Simulation summary

Zn2GaAl in C2/m, at 12 GPa by PBEsol => lowest optical phonon at the zone centre (negative if imaginary) 89.95 cm⁻¹
WNbFe in Imma by PBEsol => lowest optical phonon at the zone centre (negative if imaginary) 30.81 cm⁻¹